DFT results

* tetragonal Rh2FeTi (No. 123): r²SCAN EFG tensor eigenvalue Vzz for Rh -6.76 ×10²¹ V/m², Rh quadrupolar asymmetry parameter ηQ 0.84
* rhombohedral NiFe3Sn2P6O24 (No. 146): r2SCAN+U EFG tensor eigenvalue Vzz for Ni 0.65 ×10²¹ V/m², Ni quadrupolar asymmetry parameter ηQ 0.00, absolute value of the nuclear quadrupole coupling constant of nickel 2.56 MHz, highest pure quadrupole resonance frequency of nickel 1.28 MHz
* tetragonal InNi9Sb2 (No. 123): r²SCAN EFG tensor eigenvalue Vzz for In 0.64 ×10²¹ V/m², In quadrupolar asymmetry parameter ηQ 0.00, absolute value of the nuclear quadrupole coupling constant of indium 12.0 MHz, highest pure quadrupole resonance frequency of indium 2.00 MHz, EFG tensor eigenvalue Vzz for Sb 0.17 ×10²¹ V/m², Sb quadrupolar asymmetry parameter ηQ 0.00
* orthorhombic PdRh3Si2 (No. 26): r²SCAN EFG tensor eigenvalue Vzz for Pd -0.97 ×10²¹ V/m², Pd quadrupolar asymmetry parameter ηQ 0.13, absolute value of the nuclear quadrupole coupling constant of palladium 15.5 MHz, highest pure quadrupole resonance frequency of palladium 4.62 MHz
* Gd3(BO3)S3 (P-1): r²SCAN EFG tensor eigenvalue Vzz for B 2.73 ×10²¹ V/m², B quadrupolar asymmetry parameter ηQ 0.03, absolute value of the nuclear quadrupole coupling constant of boron 2.68 MHz, highest pure quadrupole resonance frequency of boron 1.34 MHz
* triclinic BaCr2P4O14 (No. 2): r2SCAN+U EFG tensor eigenvalue Vzz for Ba 13.8 ×10²¹ V/m², Ba quadrupolar asymmetry parameter ηQ 0.78, absolute value of the nuclear quadrupole coupling constant of barium 78.7 MHz, highest pure quadrupole resonance frequency of barium 43.1 MHz, EFG tensor eigenvalue Vzz for Cr -0.54 ×10²¹ V/m², Cr quadrupolar asymmetry parameter ηQ 0.61
* monoclinic Fe2La2B2C (No. 12): r²SCAN EFG tensor eigenvalue Vzz for La -7.93 ×10²¹ V/m², La quadrupolar asymmetry parameter ηQ 0.47, absolute value of the nuclear quadrupole coupling constant of lanthanum 39.5 MHz, highest pure quadrupole resonance frequency of lanthanum 8.27 MHz, EFG tensor eigenvalue Vzz for Fe 3.05 ×10²¹ V/m², Fe quadrupolar asymmetry parameter ηQ 0.68
* orthorhombic W2VNb (No. 71): r²SCAN EFG tensor eigenvalue Vzz for Nb -3.72 ×10²¹ V/m², Nb quadrupolar asymmetry parameter ηQ 0.00, absolute value of the nuclear quadrupole coupling constant of niobium 28.8 MHz, highest pure quadrupole resonance frequency of niobium 4.80 MHz, EFG tensor eigenvalue Vzz for V 1.88 ×10²¹ V/m², V quadrupolar asymmetry parameter ηQ 0.51
* monoclinic MgH2Se2O8 (No. 14): r²SCAN EFG tensor eigenvalue Vzz for Mg 0.50 ×10²¹ V/m², Mg quadrupolar asymmetry parameter ηQ 0.15, absolute value of the nuclear quadrupole coupling constant of magnesium 2.40 MHz, highest pure quadrupole resonance frequency of magnesium 0.715 MHz, EFG tensor eigenvalue Vzz for H 2.90 ×10²¹ V/m², H quadrupolar asymmetry parameter ηQ 0.19
* monoclinic FrInS2O8 (No. 12): r²SCAN EFG tensor eigenvalue Vzz for S -2.74 ×10²¹ V/m², S quadrupolar asymmetry parameter ηQ 0.17, absolute value of the nuclear quadrupole coupling constant of sulfur 4.59 MHz, highest pure quadrupole resonance frequency of sulfur 2.31 MHz
* KSrCuBr5 (C2/c): r2SCAN+U+rVV10 EFG tensor eigenvalue Vzz for K 1.66 ×10²¹ V/m², K quadrupolar asymmetry parameter ηQ 0.96, absolute value of the nuclear quadrupole coupling constant of potassium 2.42 MHz, highest pure quadrupole resonance frequency of potassium 1.39 MHz, EFG tensor eigenvalue Vzz for Sr -4.67 ×10²¹ V/m², Sr quadrupolar asymmetry parameter ηQ 0.47
* LaPdPt4 (P-6m2): r²SCAN EFG tensor eigenvalue Vzz for La 12.0 ×10²¹ V/m², La quadrupolar asymmetry parameter ηQ 0.00, absolute value of the nuclear quadrupole coupling constant of lanthanum 59.6 MHz, highest pure quadrupole resonance frequency of lanthanum 12.8 MHz, EFG tensor eigenvalue Vzz for Pd -7.55 ×10²¹ V/m², Pd quadrupolar asymmetry parameter ηQ 0.00
* monoclinic MnSb4SeS6 (No. 12): r2SCAN+rVV10 EFG tensor eigenvalue Vzz for Mn -6.17 ×10²¹ V/m², Mn quadrupolar asymmetry parameter ηQ 0.04, absolute value of the nuclear quadrupole coupling constant of manganese 49.3 MHz, highest pure quadrupole resonance frequency of manganese 14.8 MHz, EFG tensor eigenvalue Vzz for Se -31.5 ×10²¹ V/m², Se quadrupolar asymmetry parameter ηQ 0.15
* hexagonal Ga6ScY (No. 187): r²SCAN EFG tensor eigenvalue Vzz for Y 0.57 ×10²¹ V/m², Y quadrupolar asymmetry parameter ηQ 0.00, EFG tensor eigenvalue Vzz for Sc -0.25 ×10²¹ V/m², Sc quadrupolar asymmetry parameter ηQ 0.00, absolute value of the nuclear quadrupole coupling constant of scandium 1.32 MHz, highest pure quadrupole resonance frequency of scandium 0.282 MHz
* Mg2Pd4Ga3 (C2/m): r²SCAN EFG tensor eigenvalue Vzz for Mg 1.16 ×10²¹ V/m², Mg quadrupolar asymmetry parameter ηQ 0.25, absolute value of the nuclear quadrupole coupling constant of magnesium 5.56 MHz, highest pure quadrupole resonance frequency of magnesium 1.65 MHz
* Hf4GeAs3 (P-3m1): r²SCAN EFG tensor eigenvalue Vzz for Ge 2.48 ×10²¹ V/m², Ge quadrupolar asymmetry parameter ηQ 0.00, absolute value of the nuclear quadrupole coupling constant of germanium 11.7 MHz, highest pure quadrupole resonance frequency of germanium 1.96 MHz